First-principles data

Crystal, Case, Method, Remark, Result
amorphous InGaZnO4, "Ga atom (bonded to 4 O; 3.34 Å from the defect) at an O vacancy holding one H (charge +1; as H on metal; the missing O was bonded to 1 In, 1 Ga and 2 Zn; nearest metals Ga at 1.9 Å, Zn at 2.3 Å, Zn at 2.4 Å, In at 2.5 Å and Zn at 3.2 Å)", r2SCAN, such values missed their lab check; a learned potential made the glass, NQCC C_Q for Ga-71 6.8 MHz; EFG asymmetry parameter η 0.60
amorphous Ga₂O₃, "Ga atom (bonded to 4 O at 1.87 to 1.91 Å), non-defective cell, melt-quench realization 3", HSE06 on r²SCAN geometries, such values missed their lab check; a learned potential made the glass, NQCC C_Q for Ga-71 13.1 MHz
amorphous In-Ga-Zn oxide (In:Ga:Zn = 1:3:2), "Ga atom (bonded to 4 O at 1.82 to 1.92 Å), defect-free, quenched sample 1", LAK on r²SCAN geometries, such values missed their lab check; a learned potential made the glass, NQCC C_Q for Ga-71 -15.5 MHz